Calculations on the (101) surface of As$_2$Hg (P4$_3$2$_1$2) with DFT-r2SCAN yield a γ$_{surf}$ of 0.3 J/m^2.
Calculations on the (100) surface of NO$_3$Ti$_4$ (Pm-3m) with DFT-r2SCAN yield a γ$_{surf}$ of 1.1 J/m^2.
With DFT-r2SCAN, we obtain for the (311) surface of uranium dodecaboride (Fm-3m) a γ$_{surf}$ of 3.1 J/m^2.
Calculations on the (31-2) surface of AsGePZn (Cc) with DFT-r2SCAN yield a γ$_{surf}$ of 0.8 J/m^2.
With DFT-r2SCAN, we obtain for the (110) surface of AlB$_2$CrO$_6$ (C2/m) a γ$_{surf}$ of 1.2 J/m^2.
With DFT-r2SCAN, we obtain for the (100) surface of FNb$_3$O$_7$ (Cm) a γ$_{surf}$ of 0.3 J/m^2.
With DFT-r2SCAN, we obtain for the (110) surface of AlNOZn (Pna2$_1$) a γ$_{surf}$ of 1.4 J/m^2.
With DFT-r2SCAN, we obtain for the (211) surface of Ba$_3$CdO$_{12}$Ti$_4$ (Im-3m) a γ$_{surf}$ of 0.8 J/m^2.
Calculations on the (101) surface of AlPt$_2$Si$_3$ (P-4m2) with DFT-r2SCAN yield a γ$_{surf}$ of 1.1 J/m^2.
Calculations on the (11-20) surface of wurtzite cadmium telluride (P6$_3$mc) with DFT-r2SCAN yield a γ$_{surf}$ of 0.2 J/m^2.
Calculations on the (111) surface of SrFe2O4 (P21/c) with DFT-r2SCAN yield a γ$_{surf}$ of 1.1 J/m^2.
With DFT-r2SCAN, we obtain for the (01-12) surface of CdGa$_2$N$_4$Si (R-3) a γ$_{surf}$ of 1.0 J/m^2.
With DFT-r2SCAN, we obtain for the (131) surface of B$_5$Sc$_2$Ti (Cmcm) a γ$_{surf}$ of 2.6 J/m^2.
Calculations on the (010) surface of stibioclaudetite (SbAsO3) (P21/c) with r2SCAN+D4 yield a γ$_{surf}$ of 0.2 J/m^2.
With DFT-r2SCAN, we obtain for the (113) surface of MgCdS2 (P-4m2) a γ$_{surf}$ of 0.7 J/m^2.
With DFT-PBEsol, we obtain for the (210) surface of Ga$_2$Ni (Fm-3m) (treated as non-magnetic) a γ$_{surf}$ of 1.5 J/m^2.
Calculations on the (30-1) surface of GdLu3O6 (Pm) with DFT-r2SCAN yield a γ$_{surf}$ of 1.2 J/m^2.
Calculations on the (100) surface of Be$_7$Cd$_2$Te$_{10}$Zn (P-4m2) with r2SCAN+rVV10 yield a γ$_{surf}$ of 0.5 J/m^2.
With DFT-r2SCAN, we obtain for the (10-12) surface of TaNbN2 (P-6m2) a γ$_{surf}$ of 2.9 J/m^2.
Calculations on the (100) surface of Be$_5$CdSe$_6$ (P-4m2) with DFT-r2SCAN yield a γ$_{surf}$ of 0.5 J/m^2.
With DFT-r2SCAN, we obtain for the (11-20) surface of YScO2S (P3m1) a γ$_{surf}$ of 1.2 J/m^2.
Calculations on monoclinic IrNbO6Rb (010) (P2) with DFT-r2SCAN yield a γ$_{surf}$ of 0.8 J/m^2.
With r2SCAN+rVV10, we obtain for the (010) surface of CdZnAs4 (F222) a γ$_{surf}$ of 0.8 J/m^2.
Calculations on the (01-12) surface of MgZr(BO3)2 (R-3) with DFT-r2SCAN yield a γ$_{surf}$ of 0.9 J/m^2.